A neutral O vacancy in CaHgO2 (R-3m) was studied in r2SCAN meta-GGA, where its vacancy formation energy of the most electronegative element equals 2.62 eV and its total magnetic moment change ΔM upon vacancy formation equals 0.00 μB. Within r2SCAN meta-GGA, the neutral nitrogen vacancy in Y₅Zr₃N₈ (#166) is found to have a vacancy formation energy of the most electronegative element of 4.22 eV and a total magnetic moment change ΔM upon vacancy formation of 0.00 μB. The neutral oxygen vacancy in MgVSi₂O₆ (#15) was studied in r2SCAN meta-GGA, where its vacancy formation energy of the most electronegative element equals 5.83 eV and its total magnetic moment change ΔM upon vacancy formation equals 0.00 μB. The neutral oxygen vacancy in double perovskite Ba₂MgMoO₆ was studied in r2SCAN meta-GGA, where its vacancy formation energy of the most electronegative element equals 4.94 eV. Within r2SCAN meta-GGA, the neutral oxygen vacancy in Ca₂Hf₇O₁₆ (#148) is found to have a vacancy formation energy of the most electronegative element of 6.20 eV and a total magnetic moment change ΔM upon vacancy formation of 0.00 μB. Within r2SCAN meta-GGA, a neutral O vacancy in HfSiO4 (F-43m) is found to have a vacancy formation energy of the most electronegative element of 6.08 eV and a total magnetic moment change ΔM upon vacancy formation of 0.00 μB. The neutral oxygen vacancy in Ba₂Ru₇O₁₈ (#2) was studied in r2SCAN meta-GGA, where its vacancy formation energy of the most electronegative element equals 3.06 eV and its total magnetic moment change ΔM upon vacancy formation equals 0.01 μB. The neutral oxygen vacancy in Sc₃CrO₆ (#148) was studied in r2SCAN meta-GGA, where its vacancy formation energy of the most electronegative element equals 6.26 eV and its total magnetic moment change ΔM upon vacancy formation equals 0.00 μB. The neutral germanium vacancy in CrSi2-type NbGe₂ was studied in r2SCAN meta-GGA, where its vacancy formation energy of the most electronegative element equals 1.32 eV and its total magnetic moment change ΔM upon vacancy formation equals 0.00 μB. The neutral carbon vacancy in Zr₂Ta₂C₃ (#12) was studied in r2SCAN meta-GGA, where its vacancy formation energy of the most electronegative element equals 2.25 eV and its total magnetic moment change ΔM upon vacancy formation equals 0.00 μB. Within r2SCAN meta-GGA, the neutral oxygen vacancy in Ca₆PbO₈ (#225) is found to have a vacancy formation energy of the most electronegative element of 3.70 eV and a total magnetic moment change ΔM upon vacancy formation of 0.00 μB. Within r2SCAN meta-GGA, the neutral tungsten vacancy in Ta₄W (#87) is found to have a vacancy formation energy of the most electronegative element of 3.12 eV and a total magnetic moment change ΔM upon vacancy formation of 0.00 μB. The neutral carbon vacancy in Ti₅VC₄ (#12) was studied in r2SCAN meta-GGA, where its vacancy formation energy of the most electronegative element equals 1.05 eV and its total magnetic moment change ΔM upon vacancy formation equals 0.00 μB. Within r2SCAN meta-GGA, a neutral B vacancy in Nb5B6 (Cmmm) is found to have a vacancy formation energy of the most electronegative element of 1.53 eV and a total magnetic moment change ΔM upon vacancy formation of 0.00 μB. Within r2SCAN meta-GGA, the neutral silicon vacancy in Zr₅Si₄ (#92) is found to have a vacancy formation energy of the most electronegative element of 3.41 eV and a total magnetic moment change ΔM upon vacancy formation of 0.00 μB.